Calculated properties

Within PBEsol on r2SCAN+rVV10 geometries, CaHfO3 (perovskite) ((001) film at +1% biaxial strain, space group P21/m, pseudocubic axes a ≤ b) (remark: this method missed its lab check) is found to have an ε_∞,aa of 4.46, an electronic dielectric constant ε_∞ along b of 4.40 and a high-frequency dielectric constant along c of 4.44. an anatase cell of 8 TiO2 units with 4 Al and 4 Ta occupying Ti positions (lowest arrangement found, stress-free, space group P2/c, the ideal anatase cell's axes a ≤ b) was studied in PBEsol on r2SCAN+rVV10 geometries (remark: this method missed its lab check), where its ε_∞,aa equals 4.05, its electronic dielectric constant ε_∞ along b equals 4.05 and its high-frequency dielectric constant along c equals 4.18. tin-alloyed rutile TiO2 containing 1 Sn in place of Ti per 8 formula units ((110) film clamped to the lattice of MoO2, space group Cm, the ideal rutile cell's axes a ≤ b) was studied in PBEsol on r2SCAN+rVV10 geometries (remark: this method missed its lab check), where its ε_∞,aa equals 6.07, its electronic dielectric constant ε_∞ along b equals 6.07 and its high-frequency dielectric constant along c equals 7.51. TiO2:Y,Cl (rutile, 2 Y_Ti + 2 Cl_O in 8 f.u.) (lowest arrangement found, stress-free, space group Imma, the ideal rutile cell's axes a ≤ b) was studied in DFT-LDA (remark: the same calculation in PBEsol on the r2SCAN+rVV10 structure missed its lab check), where its ε_∞,aa equals 6.11, its electronic dielectric constant ε_∞ along b equals 6.11 and its high-frequency dielectric constant along c equals 6.54.